Computed values

- ZrO2:Ca,Mo (3.12 and 3.12 cat%, respectively) in the monoclinic P21/c phase, zero pressure, one Zr30CaMoO64 SQS: HSE06 mean static dielectric constant at fixed strain 20.1, smallest principal value of εr^S (static) 16.5, intermediate principal value of the clamped static dielectric tensor 20.9, largest principal static relative permittivity ε^S 22.9
- rutile-type TiO2 with 2 substitutional Lu on the Ti sublattice and 1 vacancy on the O sublattice per 16-formula-unit cell, minimum-energy configuration among those tried, relaxed to σ = 0, SG P1, ideal rutile axes a ≤ b, one domain, 0 K, constant strain: PBEsol (remark: the same calculation in r2SCAN+rVV10 missed its lab check; the rutile cell can't hold a distortion that may lower it; the cell is polar, so this may be a frozen ferroelectric's response; undoped rutile TiO2 comes out much too soft) isotropic average of the static dielectric tensor 110, static k-value in the a direction 67.5, b-axis static dielectric constant 69.3, static permittivity εc 194
- polar orthorhombic (Pca2_1) HfO2, Gd on 6.25% of cation sites, Si on 3.12% of cation sites, compensating O vacancies on 1.56% of O sites, zero pressure, one Hf29Gd2SiO63 SQS: r2SCAN mean static dielectric constant at fixed strain 22.3, static dielectric tensor component ε11 at fixed strain, with 1 along the long axis a 19.3, static relative permittivity εr along the b axis at constant strain 24.0, ε33^S (static, polar axis c) 23.8
- monoclinic (P21/c) HfO2 with Ti on 6.25% of the cation sites, clamped to the polar phase's (001) plane at +2% biaxial strain, in its own lowest orientation, one quasi-random Hf30Ti2O64 cell: PBEsol (remark: not checked against measurements) mean static dielectric constant at fixed strain 19.4, strain-clamped static permittivity along the film normal, with both the long axis and the twofold axis in the plane of the film 22.6, orientationally averaged ε∞ 5.07, smallest principal value of εr^S (static) 15.9, intermediate principal value of the clamped static dielectric tensor 19.5, largest principal static relative permittivity ε^S 22.7
- barium-doped tetragonal ZrO2 (space group P42/nmc) with Ba on 6.25% of its cation sites and compensating vacancies on 3.12% of its O sites, coherent with the (001) plane of the polar phase at 0% biaxial strain, in its own most stable orientation, one SQS supercell (Zr30Ba2O62): PBEsol (remark: the same calculation in r2SCAN+rVV10 missed its lab check; the tetragonal cell is distorted, and is tetragonal only on average; linear only in small fields) mean static dielectric constant at fixed strain 36.5, static relative permittivity perpendicular to the film (constant strain, fourfold axis normal to the film) 29.0, smallest principal value of εr^S (static) 28.5, intermediate principal value of the clamped static dielectric tensor 33.9, largest principal static relative permittivity ε^S 47.0
- polar orthorhombic (Pca21) ZrO2 with Sc on 6.25% of the cation sites and compensating vacancies on 1.56% of the O sites, stress-free, one quasi-random Zr30Sc2O63 cell: LDA mean static dielectric constant at fixed strain 24.5, static dielectric tensor component ε11 at fixed strain, with 1 along the long axis a 21.0, static relative permittivity εr along the b axis at constant strain 26.0, ε33^S (static, polar axis c) 26.6
- monoclinic Hf0.5Zr0.5O2 (P21/c) with uncompensated O vacancies on 1.56% of O sites, coherent with the (111) plane of the polar phase at 0% biaxial strain, in its own most stable orientation, one SQS supercell (Hf16Zr16O63): r2SCAN+rVV10 (remark: not checked against measurements; the monoclinic phase is strongly distorted) mean static dielectric constant at fixed strain 24.9, static out-of-plane κ at fixed strain, long axis ≈55° and twofold axis ≈55° from the film normal, normal within its acute angle 21.2, orientationally averaged ε∞ 4.88, smallest principal value of εr^S (static) 16.0, intermediate principal value of the clamped static dielectric tensor 23.1, largest principal static relative permittivity ε^S 35.4
- m-ZrO2 (space group P21/c) with substitutional Al at 6.25% and Ce at 3.12% of cation sites plus charge-compensating vacancies at 1.56% of O sites, zero pressure, one Zr29Al2CeO63 SQS: r2SCAN mean static dielectric constant at fixed strain 20.7, smallest principal value of εr^S (static) 17.8, intermediate principal value of the clamped static dielectric tensor 22.0, largest principal static relative permittivity ε^S 22.4
- ZrO2:Ba,Nb (3.12 and 6.25 cat%, respectively) in the monoclinic P21/c phase, zero pressure, one Zr29Nb2BaO64 SQS: r2SCAN mean static dielectric constant at fixed strain 22.2, smallest principal value of εr^S (static) 17.6, intermediate principal value of the clamped static dielectric tensor 23.7, largest principal static relative permittivity ε^S 25.2
- Pca2₁ ZrO2 with 6.25% Ti on the cation sites, (111) film, εxx = εyy = +3%, single SQS cell (Zr30Ti2O64): r2SCAN+rVV10 (remark: not checked against measurements; the polar phase is strongly distorted) mean static dielectric constant at fixed strain 35.9, static dielectric constant normal to the film at fixed strain 38.2, orientationally averaged ε∞ 5.09, static dielectric tensor component ε11 at fixed strain, with 1 along the long axis a 22.2, static relative permittivity εr along the b axis at constant strain 37.2, ε33^S (static, polar axis c) 48.3
- P42/nmc tetragonal Hf0.5Zr0.5O2 containing 6.25% cerium on the metal sites, coherent with the (111) plane of the polar phase at -2% biaxial strain, in its own most stable orientation, one SQS supercell (Hf15Zr15Ce2O64): LDA (remark: the same calculation in r2SCAN+rVV10 missed its lab check; the tetragonal cell is distorted, and is tetragonal only on average) mean static dielectric constant at fixed strain 27.7, static permittivity normal to the film at fixed strain, with its fourfold axis at about 55° to the film's normal 28.6, smallest principal value of εr^S (static) 18.1, intermediate principal value of the clamped static dielectric tensor 31.1, largest principal static relative permittivity ε^S 34.0
- rutile TiO2/ZrO2 (001) superlattice, 1 and 1 cation planes in turn, stress-free, space group Cmc21, the ideal rutile cell's axes a ≤ b, single domain at 0 K and fixed strain: r2SCAN+rVV10 with PBEsol's Born charges and ε∞ (remark: this method missed its lab check; the cell is polar, so this may be a frozen ferroelectric's response; undoped rutile TiO2 comes out much too soft) isotropic average of the static dielectric tensor 43.0, static εr normal to the layers 44.6, static k-value in the a direction 42.2, b-axis static dielectric constant 42.2, static permittivity εc 44.6
- Mg-substituted m-phase HfO2 (P21/c) with a Mg cation fraction of 3.12% and a compensating O-vacancy fraction of 1.56%, coherent with the (111) plane of the polar phase at +3% biaxial strain, in its own most stable orientation, one SQS supercell (Hf31MgO63): r2SCAN (remark: not checked against measurements) mean static dielectric constant at fixed strain 18.6, static relative permittivity perpendicular to the film plane, strain held fixed, long axis inclined about 55° and twofold axis about 55° to the normal, the normal within the obtuse monoclinic angle 19.2, orientationally averaged ε∞ 4.59, smallest principal value of εr^S (static) 15.2, intermediate principal value of the clamped static dielectric tensor 19.6, largest principal static relative permittivity ε^S 21.1
- Zn-substituted m-phase ZrO2 (P21/c) with a Zn cation fraction of 9.38% and a compensating O-vacancy fraction of 4.69%, zero pressure, one Zr29Zn3O61 SQS: HSE06 mean static dielectric constant at fixed strain 19.2, smallest principal value of εr^S (static) 16.9, intermediate principal value of the clamped static dielectric tensor 20.1, largest principal static relative permittivity ε^S 20.5
- Sm-substituted m-phase Hf0.5Zr0.5O2 (P21/c) with a Sm cation fraction of 12.5% and a compensating O-vacancy fraction of 3.12%, zero pressure, one Hf14Zr14Sm4O62 SQS: PBEsol mean static dielectric constant at fixed strain 19.5, smallest principal value of εr^S (static) 16.7, intermediate principal value of the clamped static dielectric tensor 20.0, largest principal static relative permittivity ε^S 21.8
- rutile TiO2/SnO2 (101) superlattice, P21/c, 2:1 cation planes per period, zero-stress geometry, ideal rutile frame, monodomain, fixed strain, 0 K: r2SCAN+rVV10 with PBEsol's Born charges and ε∞ (remark: this method missed its lab check; the rutile cell can't hold a distortion that may lower it; undoped rutile TiO2 comes out much too soft) isotropic average of the static dielectric tensor 40.7, static εr normal to the layers 30.7, static k-value in the a direction 37.6, b-axis static dielectric constant 51.8, static permittivity εc 32.7
- polar orthorhombic HfO2 (space group 29) with cation-site Er at 6.25% and compensating O vacancies on 1.56% of the O sublattice, zero pressure, one Hf30Er2O63 SQS: LDA mean static dielectric constant at fixed strain 21.1, static dielectric tensor component ε11 at fixed strain, with 1 along the long axis a 18.8, static relative permittivity εr along the b axis at constant strain 22.8, ε33^S (static, polar axis c) 21.6
- monoclinic ZrO2, space group P21/c, film constrained in plane to the (001) net of the polar phase, biaxially strained by 0%, in its own energetically favored orientation: LDA (remark: not checked against measurements) mean static dielectric constant at fixed strain 19.5, ε⊥ at constant strain (long axis ∥ film normal, twofold axis in the film plane) 16.0, orientationally averaged ε∞ 5.33, smallest principal value of εr^S (static) 15.8, intermediate principal value of the clamped static dielectric tensor 20.6, largest principal static relative permittivity ε^S 22.0
- anatase TiO2 with 2 Gd for Ti and 1 O vacancy in 16 formula units, lowest arrangement found, stress-free, space group P1, the ideal anatase cell's axes a ≤ b, single domain at 0 K and fixed strain: PBEsol (remark: the same calculation in r2SCAN+rVV10 missed its lab check; the anatase cell is probably only metastable; the cell is polar, so this may be a frozen ferroelectric's response) isotropic average of the static dielectric tensor 37.0, static k-value in the a direction 38.3, b-axis static dielectric constant 50.1, static permittivity εc 22.6
- Sb-substituted m-phase ZrO2 (P21/c) with a Sb cation fraction of 18.8% and a compensating O-vacancy fraction of 4.69%, zero pressure, one Zr26Sb6O61 SQS: HSE06 mean static dielectric constant at fixed strain 22.9, smallest principal value of εr^S (static) 19.4, intermediate principal value of the clamped static dielectric tensor 23.0, largest principal static relative permittivity ε^S 26.2
- ZrO2:Lu,Nb (6.25 and 6.25 cat%, respectively) in the monoclinic P21/c phase, zero pressure, one Zr28Lu2Nb2O64 SQS: r2SCAN mean static dielectric constant at fixed strain 20.8, smallest principal value of εr^S (static) 16.8, intermediate principal value of the clamped static dielectric tensor 22.0, largest principal static relative permittivity ε^S 23.7
- tetragonal (P42/nmc) ZrO2 with Gd on 6.25% of the cation sites, Si on 3.12% of the cation sites and compensating vacancies on 1.56% of the O sites, stress-free, one quasi-random Zr29Gd2SiO63 cell: r2SCAN+rVV10 (remark: this method missed its lab check) mean static dielectric constant at fixed strain 34.0, smallest principal value of εr^S (static) 21.8, intermediate principal value of the clamped static dielectric tensor 39.4, largest principal static relative permittivity ε^S 40.9
- P42/nmc tetragonal ZrO2 containing 3.12% titanium on the metal sites, zero pressure, one Zr31TiO64 SQS: LDA (remark: the same calculation in r2SCAN+rVV10 missed its lab check) mean static dielectric constant at fixed strain 40.2, smallest principal value of εr^S (static) 21.3, intermediate principal value of the clamped static dielectric tensor 49.4, largest principal static relative permittivity ε^S 50.0
- rutile TiO2 with 2 Ti replaced by Zn and 2 oxygen vacancies in a supercell of 8 formula units, minimum-energy configuration among those tried, relaxed to σ = 0, SG P1, ideal rutile axes a ≤ b, one domain, 0 K, constant strain: PBEsol (remark: the same calculation in r2SCAN+rVV10 missed its lab check; the rutile cell is probably only metastable; the cell is polar, so this may be a frozen ferroelectric's response; undoped rutile TiO2 comes out much too soft) isotropic average of the static dielectric tensor 33.2, static k-value in the a direction 37.1, b-axis static dielectric constant 36.7, static permittivity εc 25.7